Relaxed structures from a DFT study of Ge on Ga's site at the Ga core of the 30° Shockley partial in GaAs (F-43m)

They can include metastable forms and reference structures, such as a clean host or a free molecule. Learned potentials proposed many of the starting structures, and made any amorphous part.

The defect in the dipole's cell (As288Ga287Ge, net moment 1 μB), relaxed in r2SCAN:
576
Lattice="21.4436 -19.6645 0.9696 20.3312 19.6645 -0.8532 0 0 16.0337" pbc="T T T"
As 12.494 9.403 -0.365
Ga 28.726 10.226 -0.285
As 17.195 6.131 -0.189
As 24.15 6.126 -0.155
Ga 19.513 6.941 -0.155
Ga 26.453 6.943 -0.208
As 19.489 9.395 -0.166
As 26.428 9.391 -0.209
Ga 14.828 10.21 -0.237
Ga 21.805 10.209 -0.158
As 14.855 12.673 -0.209
As 21.807 12.663 -0.121
Ga 17.187 13.483 -0.133
Ga 24.118 13.48 -0.147
As 24.139 15.932 -0.071
Ga 15.215 0.407 0.039
As 17.249 15.941 -0.046
Ga 19.58 16.776 -0.016
As 12.969 -0.462 0.111
Ga 26.862 -2.859 0.231
Ga 12.991 -2.922 0.277
As 31.628 -3.591 0.388
Ga 10.736 -6.306 0.468
Ga 31.621 -6.081 0.493
As 10.76 -3.899 0.472
As 8.397 -7.008 0.6
Ga 6.106 -2.903 0.729
Ga 33.972 -2.837 0.865
As 6.138 -0.431 0.889
Ga 3.9 0.44 0.978
As 41.201 -0.424 1.107
Ga 38.923 0.419 1.163
As 4.22 2.884 1.209
As 34.164 -0.364 1.311
Ga 6.588 3.679 1.28
As 6.638 6.14 1.373
Ga 34.512 3.744 1.509
As 34.523 6.183 1.539
Ga 8.984 6.926 1.553
Ga 11.329 10.246 1.614
As 11.428 2.805 1.674
As 32.182 3.004 1.684
As 13.689 6.127 1.716
Ga 29.905 6.999 1.67
As 29.895 9.434 1.695
As 9.586 -0.626 1.769
Ga 13.744 3.668 1.79
Ga 27.664 3.692 1.844
As 27.618 6.142 1.789
Ga 16.016 6.943 1.801
As 16.001 9.401 1.781
As 22.962 9.392 1.842
Ga 18.326 10.212 1.836
Ga 25.272 10.208 1.805
As 25.267 12.656 1.838
As 18.436 2.857 1.903
As 25.376 2.859 1.906
Ga 20.743 3.673 1.914
As 20.68 6.125 1.858
Ga 22.99 6.941 1.85
As 18.34 12.669 1.874
Ga 20.661 13.487 1.894
As 23.223 -0.42 2.044
As 30.057 -0.393 1.95
Ga 11.776 0.387 2.047
Ga 25.518 0.408 2.003
As 20.708 15.942 1.979
Ga 23.025 16.775 1.962
As 16.301 -0.419 2.09
Ga 18.589 0.407 2.054
As 18.73 -16.784 2.21
Ga 21.046 -15.953 2.179
As 21.047 -3.686 2.188
Ga 16.417 -2.872 2.206
Ga 23.357 -2.871 2.189
As 21.109 -13.498 2.253
Ga 16.502 -12.672 2.313
Ga 23.432 -12.681 2.265
As 16.504 -10.223 2.335
As 23.454 -10.223 2.29
Ga 18.814 -9.407 2.29
Ga 25.78 -9.41 2.335
As 18.793 -6.955 2.272
As 25.775 -6.95 2.306
Ga 14.165 -6.162 2.343
Ga 21.104 -6.139 2.256
As 14.128 -3.712 2.292
As 28.061 -3.665 2.284
Ga 30.392 -2.836 2.335
Ga 28.102 -6.131 2.377
Ga 9.567 -3.014 2.408
Ge 32.185 0.671 2.411
As 30.449 -10.26 2.48
Ga 11.883 -9.448 2.461
As 11.874 -7.013 2.485
As 32.794 -6.939 2.532
Ga 7.241 -6.197 2.621
As 7.256 -3.755 2.679
Ga 35.136 -6.157 2.753
As 35.19 -3.693 2.841
Ga 7.497 0.401 2.777
Ga 37.55 -2.895 2.937
As 2.813 -0.424 2.978
Ga 0.537 0.422 3.037
As 37.788 -0.439 3.152
Ga 35.526 0.388 3.271
As 7.803 2.821 3.27
As 35.628 2.866 3.47
Ga 10.18 3.586 3.607
As 10.165 6.073 3.586
Ga 33.383 6.997 3.565
As 12.496 9.404 3.645
Ga 31.055 3.86 3.704
As 31.052 6.268 3.678
Ga 12.494 6.928 3.695
Ga 28.738 10.23 3.72
As 14.934 2.853 3.837
As 28.823 2.875 3.842
As 17.192 6.127 3.821
Ga 26.459 6.957 3.8
As 19.491 9.396 3.842
As 26.433 9.404 3.799
Ga 14.827 10.218 3.773
As 14.848 12.683 3.803
As 21.914 2.855 3.929
Ga 17.253 3.672 3.887
Ga 24.212 3.676 3.905
As 24.157 6.129 3.853
Ga 19.511 6.941 3.855
Ga 21.808 10.213 3.851
As 21.819 12.669 3.886
Ga 17.182 13.487 3.881
Ga 24.134 13.491 3.86
As 24.182 15.947 3.932
As 26.63 -0.422 4.049
Ga 22.058 0.404 4.039
Ga 28.901 0.405 3.981
As 17.235 15.944 3.976
Ga 19.567 16.775 3.999
As 12.793 -0.44 4.132
As 19.766 -0.416 4.06
Ga 15.091 0.405 4.06
As 22.184 -16.782 4.176
Ga 17.596 -15.954 4.235
Ga 24.518 -15.955 4.191
As 17.579 -3.689 4.214
As 24.534 -3.69 4.218
Ga 19.878 -2.868 4.181
As 17.644 -13.499 4.301
As 24.587 -13.498 4.271
Ga 19.958 -12.679 4.266
Ga 26.922 -12.691 4.338
As 19.97 -10.224 4.292
Ga 22.287 -9.409 4.291
As 15.33 -6.962 4.339
As 22.27 -6.954 4.27
Ga 17.633 -6.14 4.277
Ga 24.59 -6.144 4.295
Ga 12.948 -2.891 4.281
Ga 26.85 -2.868 4.254
As 13.051 -10.236 4.441
As 26.953 -10.226 4.352
Ga 15.352 -9.408 4.35
As 29.299 -6.936 4.408
As 31.665 -3.596 4.407
Ga 29.287 -9.414 4.459
Ga 10.689 -6.156 4.474
Ga 31.631 -6.085 4.501
As 10.656 -3.695 4.478
As 8.393 -6.991 4.608
Ga 6.171 -2.896 4.732
As 6.382 -0.433 4.831
Ga 34.04 -2.865 4.855
Ga 4.072 0.412 4.938
Ga 32.262 0.657 4.972
As 41.152 -0.424 5.137
Ga 38.869 0.417 5.211
As 4.249 2.87 5.207
As 34.378 -0.441 5.273
Ga 6.607 3.662 5.276
As 6.65 6.13 5.369
Ga 34.524 3.768 5.49
As 34.539 6.202 5.547
As 32.232 2.996 5.634
Ga 8.991 6.92 5.557
Ga 11.329 10.247 5.623
As 11.4 2.798 5.691
As 13.683 6.118 5.728
Ga 29.9 7.013 5.713
As 29.892 9.446 5.716
Ga 13.726 3.654 5.806
Ga 27.654 3.697 5.835
As 27.614 6.148 5.799
Ga 16.01 6.939 5.809
As 16 9.398 5.787
Ga 18.326 10.21 5.844
Ga 25.27 10.207 5.816
As 30.227 -0.363 5.934
As 18.435 2.857 5.911
As 25.368 2.859 5.916
Ga 20.743 3.672 5.923
As 20.68 6.125 5.866
Ga 22.99 6.94 5.857
As 22.961 9.391 5.851
As 18.346 12.667 5.879
As 25.264 12.654 5.852
Ga 20.667 13.489 5.899
Ga 18.586 0.407 6.039
Ga 25.482 0.407 6.043
As 20.722 15.944 5.978
Ga 23.043 16.782 5.958
As 16.297 -0.418 6.061
As 23.196 -0.422 6.069
Ga 11.598 0.372 6.126
As 18.72 -16.785 6.226
Ga 21.041 -15.955 6.192
As 21.041 -3.686 6.201
Ga 16.403 -2.87 6.204
Ga 23.35 -2.872 6.202
As 21.106 -13.499 6.263
Ga 16.512 -12.659 6.321
Ga 23.429 -12.678 6.275
As 16.507 -10.212 6.347
As 23.454 -10.221 6.298
Ga 18.816 -9.401 6.302
Ga 25.781 -9.41 6.345
As 18.79 -6.95 6.285
As 25.778 -6.949 6.314
Ga 14.159 -6.151 6.342
Ga 21.101 -6.138 6.267
As 14.112 -3.701 6.283
As 28.075 -3.661 6.289
Ga 30.403 -2.804 6.325
Ga 11.878 -9.431 6.446
As 11.864 -6.994 6.445
Ga 28.106 -6.126 6.385
As 30.452 -10.264 6.488
As 32.792 -6.938 6.547
Ga 7.236 -6.195 6.639
Ga 9.535 -2.966 6.566
As 7.24 -3.76 6.719
Ga 35.131 -6.154 6.775
As 35.177 -3.692 6.881
As 2.875 -0.417 6.928
Ga 7.408 0.404 6.937
Ga 37.529 -2.88 6.959
As 9.579 -0.602 7.044
Ga 0.588 0.419 7.003
As 37.696 -0.418 7.202
Ga 35.409 0.454 7.345
As 7.767 2.836 7.298
As 35.602 2.908 7.484
Ga 10.155 3.582 7.622
As 10.159 6.071 7.6
Ga 33.374 7.003 7.571
Ga 31.074 3.735 7.685
As 31.073 6.184 7.676
Ga 12.488 6.927 7.703
As 12.495 9.404 7.654
Ga 28.725 10.238 7.732
As 14.94 2.846 7.845
As 28.807 2.89 7.836
As 17.193 6.131 7.829
Ga 26.453 6.947 7.813
As 26.428 9.396 7.809
Ga 14.829 10.212 7.781
As 14.856 12.675 7.81
Ga 28.993 0.45 7.916
As 21.91 2.852 7.941
Ga 17.249 3.677 7.894
Ga 24.21 3.676 7.917
As 24.15 6.126 7.863
Ga 19.512 6.942 7.863
As 19.489 9.396 7.852
Ga 21.806 10.212 7.86
As 21.811 12.667 7.897
Ga 17.188 13.487 7.884
Ga 24.123 13.489 7.87
As 24.157 15.942 7.947
As 26.7 -0.411 8.026
As 17.252 15.943 7.972
Ga 19.585 16.777 8
As 12.9 -0.435 8.112
As 19.726 -0.416 8.075
Ga 15.161 0.397 8.063
Ga 22.025 0.401 8.056
As 22.197 -16.784 8.177
Ga 17.585 -15.953 8.249
Ga 24.531 -15.961 8.189
As 17.559 -3.683 8.222
As 24.542 -3.685 8.223
Ga 19.862 -2.867 8.19
As 17.643 -13.497 8.311
As 24.592 -13.503 8.271
Ga 19.956 -12.679 8.276
Ga 26.929 -12.702 8.338
As 19.973 -10.224 8.3
Ga 22.289 -9.408 8.299
As 15.313 -6.954 8.348
As 22.274 -6.953 8.277
Ga 17.619 -6.135 8.286
Ga 24.594 -6.141 8.301
Ga 12.953 -2.889 8.291
Ga 26.858 -2.86 8.253
As 13.032 -10.217 8.447
As 26.954 -10.235 8.358
Ga 15.34 -9.403 8.359
As 29.295 -6.94 8.417
As 31.645 -3.59 8.413
Ga 29.286 -9.417 8.465
Ga 10.728 -6.253 8.49
Ga 31.623 -6.075 8.511
As 10.719 -3.847 8.495
As 8.397 -6.996 8.618
Ga 6.127 -2.873 8.75
Ga 34.001 -2.811 8.878
As 6.21 -0.409 8.92
Ga 3.955 0.423 8.986
As 41.214 -0.423 9.118
Ga 38.929 0.415 9.179
As 4.227 2.876 9.226
As 34.161 -0.368 9.297
Ga 6.591 3.672 9.293
As 6.641 6.135 9.388
Ga 34.489 3.757 9.524
As 34.53 6.194 9.553
Ga 8.986 6.921 9.567
Ga 11.328 10.248 9.631
As 11.414 2.794 9.697
As 32.192 2.996 9.689
As 13.685 6.123 9.734
Ga 29.907 7.002 9.689
As 29.894 9.438 9.71
Ga 13.726 3.661 9.807
As 27.621 6.14 9.805
Ga 16.011 6.941 9.818
As 15.999 9.401 9.799
Ga 25.27 10.208 9.822
As 9.511 -0.611 9.947
As 18.429 2.855 9.921
As 25.379 2.857 9.922
Ga 20.738 3.67 9.932
Ga 27.671 3.686 9.866
As 20.678 6.123 9.875
Ga 22.988 6.939 9.868
As 22.961 9.39 9.859
Ga 18.324 10.213 9.853
As 18.34 12.67 9.892
As 25.265 12.655 9.856
Ga 20.661 13.49 9.911
As 30.045 -0.409 9.962
Ga 25.517 0.406 10.02
As 20.712 15.945 9.996
Ga 23.032 16.779 9.977
As 16.27 -0.416 10.114
As 23.22 -0.42 10.058
Ga 11.696 0.364 10.092
Ga 18.567 0.406 10.075
As 18.731 -16.787 10.227
Ga 21.047 -15.958 10.194
As 21.044 -3.685 10.202
Ga 16.397 -2.867 10.226
Ga 23.354 -2.871 10.204
As 21.11 -13.503 10.269
Ga 16.503 -12.663 10.329
Ga 23.433 -12.686 10.279
As 16.506 -10.216 10.349
As 23.453 -10.229 10.305
Ga 18.815 -9.402 10.306
Ga 25.778 -9.418 10.349
As 18.792 -6.951 10.286
As 25.769 -6.96 10.321
Ga 21.103 -6.138 10.271
As 14.104 -3.695 10.306
As 28.051 -3.682 10.299
Ga 30.368 -2.825 10.334
Ga 14.153 -6.145 10.362
Ga 28.093 -6.14 10.392
Ga 32.169 0.655 10.381
As 30.451 -10.263 10.497
Ga 11.877 -9.429 10.479
As 11.861 -6.991 10.505
Ga 9.548 -2.961 10.476
As 32.793 -6.937 10.55
Ga 7.237 -6.193 10.641
As 7.252 -3.757 10.706
Ga 35.134 -6.153 10.772
As 35.19 -3.694 10.86
Ga 7.527 0.394 10.909
Ga 37.547 -2.891 10.955
As 2.833 -0.42 10.99
Ga 0.549 0.419 11.052
As 37.785 -0.437 11.166
Ga 35.509 0.371 11.261
As 7.782 2.834 11.304
As 35.617 2.858 11.475
Ga 10.157 3.581 11.618
As 10.162 6.07 11.608
Ga 33.38 6.999 11.574
Ga 31.078 3.853 11.699
As 31.053 6.264 11.695
Ga 12.489 6.926 11.711
As 12.494 9.404 11.663
Ga 28.739 10.222 11.739
As 17.187 6.123 11.838
Ga 26.461 6.954 11.815
As 26.433 9.401 11.815
Ga 14.825 10.219 11.791
As 14.846 12.685 11.823
As 14.924 2.845 11.853
As 21.915 2.853 11.945
As 28.839 2.864 11.852
Ga 17.245 3.667 11.905
Ga 24.214 3.673 11.921
As 24.158 6.126 11.869
Ga 19.507 6.938 11.872
As 19.488 9.393 11.859
Ga 21.805 10.211 11.867
As 21.815 12.667 11.903
Ga 17.179 13.488 11.899
Ga 24.129 13.489 11.877
Ga 28.907 0.386 11.981
As 17.232 15.945 11.993
As 24.173 15.945 11.955
Ga 19.563 16.776 12.014
As 19.769 -0.417 12.071
As 26.628 -0.423 12.066
Ga 15.062 0.398 12.1
Ga 22.062 0.403 12.054
As 22.185 -16.784 12.192
Ga 17.581 -15.96 12.248
Ga 24.519 -15.957 12.203
As 17.577 -3.689 12.225
As 24.531 -3.694 12.232
Ga 19.877 -2.869 12.196
As 12.749 -0.439 12.194
As 17.644 -13.503 12.314
As 24.587 -13.5 12.286
Ga 19.956 -12.682 12.28
Ga 26.922 -12.691 12.349
As 19.969 -10.226 12.306
Ga 22.286 -9.412 12.305
As 15.329 -6.96 12.349
As 22.268 -6.957 12.284
Ga 17.633 -6.139 12.291
Ga 24.588 -6.148 12.309
Ga 12.938 -2.886 12.312
Ga 26.844 -2.868 12.264
As 26.952 -10.227 12.368
Ga 15.352 -9.406 12.364
As 29.298 -6.937 12.422
As 31.657 -3.586 12.412
As 13.052 -10.235 12.45
Ga 29.286 -9.414 12.474
Ga 10.684 -6.154 12.513
Ga 31.627 -6.072 12.514
As 10.646 -3.693 12.529
As 8.391 -6.999 12.626
Ga 6.162 -2.903 12.751
Ga 34.036 -2.851 12.868
As 6.342 -0.438 12.899
Ga 32.251 0.649 12.862
Ga 4.046 0.416 12.983
As 41.146 -0.423 13.151
Ga 38.858 0.416 13.224
As 4.241 2.875 13.228
As 34.367 -0.433 13.285
Ga 6.593 3.682 13.291
As 6.644 6.142 13.392
Ga 34.51 3.764 13.492
As 32.231 2.971 13.641
As 34.539 6.198 13.555
Ga 8.987 6.925 13.572
Ga 11.327 10.251 13.639
As 11.379 2.779 13.72
As 13.675 6.107 13.745
Ga 29.905 6.999 13.729
As 29.895 9.434 13.736
Ga 13.717 3.64 13.822
Ga 27.66 3.693 13.831
As 27.616 6.143 13.814
Ga 16.005 6.931 13.826
As 15.996 9.392 13.804
Ga 25.269 10.201 13.831
As 30.242 -0.354 13.948
As 18.438 2.855 13.925
As 25.373 2.857 13.932
Ga 20.745 3.671 13.938
As 20.68 6.123 13.881
Ga 22.99 6.938 13.871
As 22.96 9.389 13.866
Ga 18.323 10.205 13.86
As 25.259 12.648 13.869
As 18.341 12.663 13.895
Ga 20.662 13.485 13.915
As 20.712 15.941 13.995
Ga 23.029 16.779 13.975
As 16.315 -0.425 14.071
As 23.204 -0.422 14.087
Ga 18.6 0.406 14.053
Ga 25.492 0.405 14.059
As 18.715 -16.786 14.239
Ga 21.036 -15.955 14.206
As 21.044 -3.687 14.215
Ga 16.415 -2.876 14.222
Ga 23.353 -2.873 14.216
As 21.104 -13.5 14.279
Ga 16.51 -12.662 14.331
Ga 23.427 -12.679 14.289
As 23.453 -10.222 14.314
Ga 18.818 -9.403 14.316
As 18.793 -6.952 14.299
As 25.776 -6.95 14.329
Ga 21.104 -6.139 14.282
As 14.126 -3.715 14.293
As 28.071 -3.663 14.3
Ga 30.39 -2.787 14.322
Ga 11.621 0.37 14.255
As 16.509 -10.215 14.359
Ga 25.78 -9.411 14.359
Ga 14.167 -6.164 14.359
Ga 28.103 -6.127 14.396
As 30.45 -10.26 14.505
Ga 11.883 -9.451 14.462
As 11.875 -7.017 14.459
As 32.789 -6.934 14.56
Ga 9.529 -3.013 14.635
Ga 7.234 -6.213 14.653
As 7.227 -3.776 14.739
Ga 35.127 -6.149 14.794
As 35.17 -3.683 14.898
Ga 37.524 -2.879 14.977
As 2.84 -0.418 14.955
Ga 0.562 0.422 15.024
Ga 7.337 0.424 14.989
As 37.685 -0.417 15.23
As 9.512 -0.62 15.263
Ga 35.395 0.466 15.328
As 7.755 2.847 15.315
As 35.598 2.912 15.491
Ga 10.149 3.593 15.643
As 10.154 6.077 15.617
Ga 33.379 6.989 15.58
Ga 31.072 3.716 15.661
As 31.078 6.168 15.702
Ga 12.487 6.926 15.719
Ga 29.005 0.462 15.896
As 14.948 2.848 15.859
As 28.802 2.896 15.85
Ga 17.259 3.678 15.908
Ga 24.212 3.676 15.929
As 21.913 2.852 15.956
As 19.74 -0.418 16.089
As 26.716 -0.409 16.053
Ga 22.034 0.4 16.071
As 22.189 -16.782 16.194
Ga 24.522 -15.955 16.205
As 17.571 -3.69 16.238
As 24.545 -3.683 16.241
Ga 19.872 -2.869 16.206
Ga 17.587 -15.952 16.263
As 17.641 -13.498 16.326
As 24.588 -13.498 16.29
Ga 19.955 -12.679 16.292
As 19.972 -10.224 16.317
Ga 22.29 -9.408 16.316
As 22.276 -6.952 16.294
Ga 17.627 -6.142 16.302
Ga 24.596 -6.139 16.317
Ga 26.923 -12.695 16.358
As 26.952 -10.229 16.377
Ga 15.344 -9.415 16.374
As 15.322 -6.966 16.363
As 29.293 -6.937 16.432
As 13.037 -10.233 16.463
Ga 29.284 -9.414 16.482
